At the HSE06 level, In<sub>4</sub>Sb<sub>3</sub>P [Pmm2] shows a computed direct band gap of 0.27 eV, a computed electronic band gap E<sub>g</sub> with SOC included of 0.09 eV and a computed smallest same-k valence-to-conduction gap with SOC of 0.09 eV.

At the r2SCAN+U+rVV10 shifted to the HSE06 gap level, FeSb<sub>2</sub>F<sub>8</sub> [P-1] shows a refractive index in the long-wavelength limit of 1.70, an electronic dielectric constant of 2.90, a n at 589 nm of 1.73, a static electronic birefringence of 0.079, an optical birefringence at 589 nm of 0.086 and an Abbe number V<sub>d</sub> of 32.

At the HSE06 level, I6 Sn1 Tl1 V1 [P312] shows a magnitude of the largest V magnetic moment within atomic spheres of 2.59 μB and a magnitude of the largest Sn magnetic moment within atomic spheres of 0.16 μB.

According to r2SCAN, Y<sub>2</sub>RhGe<sub>2</sub> [C2/m] has a formation energy from the elements of -1.03 eV per atom.